Computed values

At the DFT (PBE) level, tetragonal Ta2Co5BeB2 (space group P4/mbm) shows a volumetric mass density of 10.87 g/cm³, an energy above the convex hull of competing phases of 3 meV/atom, an atomization energy per atom of 6.20 eV per atom and a density of states at the Fermi energy of 0.73 per eV per atom.
According to DFT (PBE), RuO(PO4) (space group C2/c) has a volumetric mass density of 4.01 g/cm³, an energy above the convex hull of competing phases of -56 meV/atom and an atomization energy per atom of 5.18 eV per atom.
At the DFT (PBE) level, tetragonal UAu2Cd2 (space group I4/mmm) shows a volumetric mass density of 12.40 g/cm³, an atomization energy per atom of 2.86 eV per atom and a density of states at the Fermi energy of 1.01 per eV per atom.
According to r2SCAN+rVV10, tetragonal KNdTe4 (space group P4/nbm) has a volumetric mass density of 5.52 g/cm³ and an energy above the convex hull of competing phases of -4 meV/atom.
According to r2SCAN+U, hexagonal CsFeO3 (space group P63/mmc) has a volumetric mass density of 4.62 g/cm³.
According to DFT (r2SCAN), Sr2Pt2In (space group C2/c) has a volumetric mass density of 8.97 g/cm³, an energy above the convex hull of competing phases of -30 meV/atom, an atomization energy per atom of 4.39 eV per atom and a density of states at the Fermi energy of 0.35 per eV per atom.
At the DFT (r2SCAN) level, tetragonal Ba3Fe2PoO5 (space group P4/mmm) shows a volumetric mass density of 6.72 g/cm³, an atomization energy per atom of 5.11 eV per atom and a density of states at the Fermi energy of 0.33 per eV per atom.
At the DFT (r2SCAN) level, tetragonal CsBaSF (space group P4/nmm) shows a volumetric mass density of 4.33 g/cm³, an energy above the convex hull of competing phases of 39 meV/atom and an atomization energy per atom of 4.24 eV per atom.
At the DFT (PBE) level, layered perovskite cesium antimony bromide shows a volumetric mass density of 3.95 g/cm³, an energy above the convex hull of competing phases of -71 meV/atom and an atomization energy per atom of 2.64 eV per atom.
At the DFT (PBE) level, cubic TbCu4Au (space group F-43m) shows a volumetric mass density of 11.09 g/cm³, an energy above the convex hull of competing phases of -30 meV/atom and a density of states at the Fermi energy of 0.54 per eV per atom.
At the r2SCAN+U level, rhombohedral NaVMoCl6 (space group R3) shows a volumetric mass density of 3.03 g/cm³.
At the r2SCAN+rVV10 level, tetragonal Pr2CuSb4 (space group P-4m2) shows a volumetric mass density of 7.34 g/cm³, an energy above the convex hull of competing phases of -3 meV/atom and a density of states at the Fermi energy of 0.30 per eV per atom.
At the DFT (r2SCAN) level, cubic CsRbZrF6 (space group F-43m) shows a volumetric mass density of 3.79 g/cm³, an energy above the convex hull of competing phases of 51 meV/atom and an atomization energy per atom of 5.01 eV per atom.
According to rev-vdW-DF2, Pd2I3Cl (space group Pc) has a volumetric mass density of 5.90 g/cm³.
According to DFT (PBE), cubic Lu2CdO4 (space group Fd-3m) has a volumetric mass density of 8.30 g/cm³, an energy above the convex hull of competing phases of 32 meV/atom and an atomization energy per atom of 5.86 eV per atom.
According to DFT (r2SCAN), monoclinic WSbO5F (space group Cc) has a volumetric mass density of 4.91 g/cm³, an energy above the convex hull of competing phases of 10 meV/atom and an atomization energy per atom of 5.21 eV per atom.
At the DFT (PBE) level, cubic ZrCuIn (space group F-43m) shows a volumetric mass density of 7.37 g/cm³, an energy above the convex hull of competing phases of 26 meV/atom, an atomization energy per atom of 4.25 eV per atom and a density of states at the Fermi energy of 0.058 per eV per atom.
At the r2SCAN+rVV10 level, GdPd3Te6 (space group R-3) shows a volumetric mass density of 7.47 g/cm³, an energy above the convex hull of competing phases of 165 meV/atom, an atomization energy per atom of 3.78 eV per atom and a density of states at the Fermi energy of 0.58 per eV per atom.
According to DFT (r2SCAN), triclinic BaFe4S7 (space group P1) has a volumetric mass density of 3.65 g/cm³, an energy above the convex hull of competing phases of 51 meV/atom and an atomization energy per atom of 4.30 eV per atom.
At the r2SCAN+U level, monoclinic TiTcO4 (space group P21/c) shows a volumetric mass density of 5.39 g/cm³ and an energy above the convex hull of competing phases of 5 meV/atom.
At the DFT (r2SCAN) level, cubic Rb2AgIrBr6 (space group Fm-3m) shows a volumetric mass density of 5.26 g/cm³, an energy above the convex hull of competing phases of 31 meV/atom and an atomization energy per atom of 2.98 eV per atom.
At the r2SCAN+rVV10 level, triclinic BrCl (bromine monochloride) (space group P-1) shows a volumetric mass density of 3.13 g/cm³, an energy above the convex hull of competing phases of 97 meV/atom and an atomization energy per atom of 1.43 eV per atom.
According to r2SCAN+rVV10, rhombohedral YAlH6 (space group R-3m) has a volumetric mass density of 3.03 g/cm³ and an atomization energy per atom of 3.14 eV per atom.
At the DFT (r2SCAN) level, orthorhombic SrGeOSe2 (space group P212121) shows a volumetric mass density of 4.45 g/cm³, an energy above the convex hull of competing phases of -34 meV/atom and an atomization energy per atom of 4.36 eV per atom. Experimentally, SrGeOSe2 (P212121) has a density of 4.6 g/cm³ (orthorhombic, calculated from X-ray cell).